Calculations on orthorhombic ZrSi2C3 in Imm2, No. 44 (+3% uniaxial strain along [010], other dimensions held) with GGA-PBEsol yield an energy relative to the unstrained cell of 11.00 meV/atom and a uniaxial stress, positive in tension of 9.523 GPa.
Calculations on orthorhombic Ag3Sn (-0.75% uniaxial strain along [010]) with HISS yield an energy relative to the unstrained cell of 0.293 meV/atom and a uniaxial stress, positive in tension of -0.687 GPa.
Calculations on orthorhombic cadmium diphosphide (-1% uniaxial strain along [010]) with PET-OMat-S+D3(BJ) (machine-learned potential) yield an energy relative to the unstrained cell of 0.376 meV/atom and a uniaxial stress, positive in tension of -0.525 GPa.
Calculations on cubic Ag7Sn in Fm-3m, No. 225 (+1.5% biaxial strain in the (111) plane) with GFN1-xTB (tight binding) yield an energy relative to the unstrained cell of 4.548 meV/atom and a mean in-plane stress, positive in tension of 2.521 GPa.
Calculations on cubic GdPd2In in Fm-3m, No. 225 (+1% biaxial strain in the (001) plane) with PET-OMat-S (machine-learned potential) yield an energy relative to the unstrained cell of 1.013 meV/atom and a mean in-plane stress, positive in tension of 0.802 GPa.
With GGA-PBEsol, we obtain for zircon-type hafnium(IV) silicate (+3% shear strain between [110] and [001]) an energy relative to the unstrained cell of 3.351 meV/atom and a shear stress of 3.369 GPa.
With r2SCAN+D3(BJ)+SOC, we obtain for rhombohedral InScAl3N5 in R3m, No. 160 (-1.2% uniaxial strain along [0001]) an energy relative to the unstrained cell of 1.876 meV/atom and a uniaxial stress, positive in tension of -4.127 GPa.
With GGA-PBEsol, we obtain for lithium niobate-type zinc metagermanate (-2% uniaxial strain along [11-20]) an energy relative to the unstrained cell of 3.690 meV/atom and a uniaxial stress, positive in tension of -6.143 GPa.
With Stillinger-Weber (force field), we obtain for rhombohedral cadmium(II) sulfide (CdS) in R3m, No. 160 (+0.75% biaxial strain in the (0001) plane) an energy relative to the unstrained cell of 1.159 meV/atom and a mean in-plane stress, positive in tension of 1.000 GPa.
Calculations on tetragonal SrMg2Bi2 in I4/mmm, No. 139 (+2% biaxial strain in the (001) plane, other dimensions held) with GGA-PBEsol yield an energy relative to the unstrained cell of 6.147 meV/atom and a mean in-plane stress, positive in tension of 1.558 GPa.
With PET-OMat-S+D3(BJ) (machine-learned potential), we obtain for Mg2Zn3O5 in I-4m2 (-3% biaxial strain in the (001) plane, other dimensions held) an energy relative to the unstrained cell of 19.82 meV/atom and a mean in-plane stress, positive in tension of -9.353 GPa.
With r²SCAN, we obtain for BN in F-43m (+1.5% shear strain between [110] and [001]) an energy relative to the unstrained cell of 1.929 meV/atom and a shear stress of 6.992 GPa.